Calculated properties

amorphous multicomponent oxide with In, Ga and Zn cations in a mole ratio of 2:1:3, O atom (bonded to 2 In and 1 Zn at 1.89 to 2.08 Å), non-defective cell, melt-quench realization 6 | r2SCAN with semicore states (remark: such values missed their lab check; a learned potential made the glass) | ¹⁷O quadrupolar coupling constant C_Q 4.76 MHz
anatase TiO2 (I41/amd), N on O's site next to Y on Ti's site, charge -1, spin 1/2, about C2v symmetry, nucleus: Ti with 5 O at 1.92 to 1.99 Å and 1 N at 1.97 Å, 1.97 Å from the atom with the most spin, mean of 2 alike | r2SCAN on HSE06 geometries (remark: this charge is never the stable one; in a test radical the isotropic part was over 25% off the all-electron value) | isotropic hyperfine parameter a for ⁴⁷Ti 7.52 MHz | A_dip(⁴⁷Ti) (A∥ = A_iso + 2A_dip) -0.30 MHz
N2H4 adsorbed on bare Cu(100), coverage 0.99 per nm², intact | r2SCAN+rVV10 | slab deformation energy 0.11 eV | adsorbate contribution to the deformation energy 0.11 eV | adsorbate-surface interaction energy relative to the deformed fragments -1.45 eV | dispersion component of the adsorption energy from the nonlocal correlation functional -0.26 eV | adsorption ΔZPE 0.07 eV | highest harmonic wavenumber of the adsorbate 3466 cm⁻¹
unsupported 6-cation-layer HfO2 (001) slab cleaved from the tetragonal P42/nmc phase, indices based on a 3.6 × 3.6 × 5.2 Å unit cell, +3% in-plane biaxial strain, no adsorbates | LDA on r2SCAN+rVV10 geometries (remark: not checked against measurements) | E_rel of the parent bulk at equal strain (ref. unstrained bulk m-phase, P21/c) 277.2 meV per cation
reaction AlH(CH3)2* → AlH(CH3)* + CH3* on the Al/Sc termination of Al3Sc(111) precovered by I at 5.2 per nm², lateral cell area: 1.16 nm² | optB88-vdW//rev-vdW-DF2 (remark: this method puts whole depositions too far uphill; an adsorbed state may be short-lived) | reaction energy at infinite separation of the adsorbed species 0.01 eV
zincblende ZnS, lead-for-zinc substitution, spin-polarized, total moment 1 μB at charge state +1 and 0 μB at charge state 0 | DD-r2SCAN | donor level (1+/0) above Ev 1.36 eV | donor level (1+/0) below Ec 2.58 eV
zircon-type ZrSiO4, rhenium-for-silicon substitution, atoms exchanged with reservoirs of the pure elements | rev-vdW-DF2 with HSE06 band edges (remark: not checked against measurements) | defect formation energy at mid-gap 7.33 eV | preferred defect charge q with the electron chemical potential at mid-gap 1 e
bare Nb(110) following bromine adsorption, 6.5 × 10¹⁴ cm⁻² Br added, A = 0.92 nm² per surface cell | r2SCAN+rVV10 | mean Bader charge before modification of surface Nb bonded to 1 Br of the added atoms -0.10 e | mean net atomic charge (Bader) after modification, surface Nb with 1 added Br neighbors 0.19 e | mean Nb–Nb back-bond length before modification, for back bonds that stay intact, surface Nb bonded to 1 of the added Br 2.827 angstrom | post-modification average Nb–Nb back-bond distance (unbroken bonds) at surface Nb sites with 1 added Br 2.828 angstrom
a layer of atomic F on the Al/Ru-terminated RuAl(110) surface, 10.5 F atoms/nm² | RPBE on rescaled rev-vdW-DF2 geometries (remark: the same calculation in rev-vdW-DF2 missed its lab check on pure metals; metastable, as a structure with a displaced host atom lies over 1 eV lower) | reaction energy per F atom for HF(g) → F* + ½ H2(g), negative if exothermic -0.59 eV
cubic Mo3Al (Pm-3n), argon interstitial migration, at the highest-energy saddle point for 3D diffusion, Ar coordinated by 1 Al and 4 Mo | r2SCAN meta-GGA | lower Ar vibrational frequency ħω normal to the jump path in a rigid host lattice 44 meV | ħω of Ar (stiffer of two modes perpendicular to the path, fixed host) 53 meV
HfZrO4 (Cmmm), barium-for-hafnium substitution | r2SCAN with HSE06 band edges + a polaron self-interaction correction (remark: such peaks were too low in GaN) | PL peak position for radiative electron capture by the -1 charge state 2.91 eV
cubic ZnTe (F-43m), interstitial Na at the Te core of the 30° Shockley partial, 1/6⟨112⟩ Burgers vector, ⟨110⟩ line direction, (111) glide plane, lowest-energy core among those tried, defects 17.3 Å apart along the line | r2SCAN meta-GGA (remark: this method missed its lab check in Si; includes the potential of a charged line, which depends on the cell) | defect–dislocation binding energy at EF = EV + 0.44 eV, positive for attraction 0.98 eV | defect–dislocation binding energy at EF = EV + 1.64 eV, positive for attraction 0.92 eV